Computed values

* CsHf2Se4 in P2/m, no spin: GGA-PBE formation enthalpy -1.38 eV per atom
* Ba2MgTeO6 in Fm-3m: HSE06 hybrid DFT formation enthalpy -2.33 eV per atom
* BaCr2As2 in I4/mmm: r2SCAN meta-GGA formation enthalpy -0.74 eV per atom
* monoclinic RaMnFe2O6 in Cm: r2SCAN meta-GGA formation enthalpy -2.04 eV per atom